Calculated properties

At the DD-PBE0 on HSE06 geometries level, the point defect Ir_Zn in wurtzite OZn (charge +1, spin 1, about Cs symmetry, nucleus: Zn with 4 O at 1.96 to 1.99 Å, 3.19 Å from the atom with the most spin, mean of 2 alike) shows an eQV_zz/h (⁶⁷Zn) of 8.09 MHz and a spin density integrated over the atom's Voronoi cell of 0.010 electrons.